Crystal & Space group & Theory & Volume [Å³/atom] \\
\hline
Nd4Si2O7Se3 & I41/amd & r²SCAN & 16.6 \\
CaIrZn & #74 & r²SCAN & 17.8 \\
Sr₃Mn₂GaO₉ & #164 & r2SCAN+U & 11.3 \\
HfTaMn₂Ir₂Al₂ & #115 & r²SCAN & 15.3 \\